DFT results

## CuPTe3 (Cmc21)
MACE-MPA-0 (machine-learned potential) results
heat of formation: 0.09 eV atom⁻¹

## Hf₂NbGe₂ (#127)
MS1 results
remark: doubtful: it includes the strain energy of another functional's geometry
heat of formation: -0.74 eV atom⁻¹

## RhNi₂Pt₂ (#12)
DFT-r2SCAN results
heat of formation: -0.07 eV atom⁻¹

## 4H-SiC, starting from P63mc structure 2
TPSS results
remark: doubtful: it includes the strain energy of another functional's geometry
heat of formation: -0.37 eV atom⁻¹
lab value: formation enthalpy -66.6 kJ/mol (4H)

## Ir2NiCuAl4 (Amm2)
PET-OMat-S (machine-learned potential) results
heat of formation: -0.69 eV atom⁻¹

## MnS₅F (#5)
rev-vdW-DF2 results
heat of formation: -0.52 eV atom⁻¹

## YInPt2O7 (Imma)
DFT-HSE06 results
heat of formation: -1.61 eV atom⁻¹

## WMnFeGa (#215)
DFT-PBEsol results
heat of formation: -0.12 eV atom⁻¹

## YSc₃Sb₃Te (#74)
PET-OMat-S (machine-learned potential) results
heat of formation: -1.04 eV atom⁻¹

## AuCu3-type ScPd₃
rVV10 results
heat of formation: -0.84 eV atom⁻¹

## Sb₂Se₃ (#164)
DFT-r2SCAN results
remark: doubtful: it includes the strain energy of another functional's geometry
heat of formation: -0.26 eV atom⁻¹
lab value: Sb2Se3 (phase not stated): formation enthalpy -0.2757 eV/atom (298.15 K, derived from enthalpy of mixing at 935 K, liquid mixing calorimetry)

## SrReF₆ (#148)
SevenNet-l3i5 (machine-learned potential) results
heat of formation: -2.81 eV atom⁻¹